Within r2SCAN+D3(BJ), LiCu3O2 (No. 166) (remark: doubtful: it includes the strain energy of another functional's geometry) is found to have a formation energy of -0.8 eV/atom.
K2CrF4 (No. 69) was studied in GGA-PBEsol (remark: not the ground state), where its magnetic moment equals 0.0 μB/atom.
Within PW91, ordered W0.5Mo0.5SeTe (No. 156) (+1% (0001) biaxial strain) is found to have a theoretical smallest direct gap of 1.020 eV.
NbMoN2 (No. 164) (+2% (10-10) biaxial strain) was studied in PET-MAD-S 1.6 (machine-learned potential), where its volume equals 11 Å³/atom.